First-principles data

Calculations on the reaction Rh(C2H4)2(Cp)* → Rh(cyclo[CCHCHCHCH])(C2H4)2* + H* on Rh(211) precovered with 7.9 O per nm² (cell cross-section 1.78 nm^2) with harmonic transition-state theory on rev-vdW-DF2 (remark: this method missed its lab check on clean surfaces' barriers; the layer rearranges into a higher form than its reference, and a lower one may exist; an adsorbate's ring lies on the surface, and has nearly left its metal; an adsorbed state may be short-lived; the barrier may be too high, as the path starts above the reactants' lowest state; may be too fast, as any rise to the separated fragments isn't counted) yield a log10 k$_{fwd}$ (s⁻¹) at 200 °C of 3.7, a log10 k$_{fwd}$ (s⁻¹) at 300 °C of 5.4 and a log10 k$_{fwd}$ (s⁻¹) at 400 °C of 6.5.

With harmonic transition-state theory on rev-vdW-DF2, we obtain for the reaction Ir(EtCp)(cod)* + H* → Ir(cod)* + EtCpH* on Ir(211) (EtCpH: 1-ethylcyclopentadiene, cod: 1,5-cyclooctadiene) (remark: this method missed its lab check on barriers; an adsorbate's ring lies on the surface, and has nearly left its metal; the saddle is only one stage's, and another may be higher; the barrier may be far too high, as the path may not begin at the reactant's lowest pose; DFT didn't follow the whole path) a log10 of the forward rate constant in s⁻¹ at 200 °C, per site at unit coverages of -2.1, a log10 of the forward rate constant in s⁻¹ at 300 °C, per site at unit coverages of 0.6 and a log10 of the forward rate constant in s⁻¹ at 400 °C, per site at unit coverages of 2.6.